DFT results

HSE06 on r2SCAN geometries gives InGaZnO4 (R3m) with Re on 11.1% of the Zn sites (1.4×10²¹ cm⁻³) (crystal with Ga and Zn in separate layers, periodic array of neutral dopants, at the undoped r2SCAN lattice, site symmetry 1, no spin-orbit coupling) (remark: not checked against measurements; another form is close in energy, and other methods may prefer it) a mean energy of the lowest minority-spin Re d level in the conduction band (above the valence band edge) of 5.48 eV, a bottom of the lowest minority-spin Re d level in the conduction band (above the valence band edge) of 5.31 eV, a top of the lowest minority-spin Re d level in the conduction band (above the valence band edge) of 5.65 eV, a filling of the lowest minority-spin Re d level in the conduction band of 0.0 % and a share on Re of the lowest minority-spin Re d level in the conduction band of 67 %.